Computed values

| Formula | Space group | Case | Method | Remark | Result |
|---|---|---|---|---|---|
| zinc-blende boron monophosphide | F-43m | H-for-P substitution, charge-neutral defect, H displaced from the lattice site after relaxation | r2SCAN meta-GGA | - | closest H···B contact distance among B atoms adjacent to H or to its site before relaxation 1.18 Å; k_stretch(H–B) for the B closest to H among those adjacent to it or to its initial site 22.4 eV/Å²; length of each of the 3 shortest H–P contacts, counting neighbors of H and of its unrelaxed position 2.54 Å; spring constant for stretching between hydrogen and each of the 3 closest phosphorus atoms adjacent to it or to its initial position 1.3 eV/Å²; interatomic distance from H to each of its 2nd to 4th nearest B among the neighbours of H and of its original site 2.58 Å; k_stretch(H–B) for the 2nd–4th closest B to H among those adjacent to it or to its initial site 0.5 eV/Å² |
| c-boron monoarsenide | - | H at an interstitial site, charge state q = 0, spin S = 1/2 | HSE06 hybrid DFT | from a small supercell, whose images affect the defect strongly | nearest-neighbor H–B distance 1.20 Å; nearest-neighbor H–As distance 1.73 Å; d(H–As) for the 2nd–4th nearest As atoms 2.55 Å |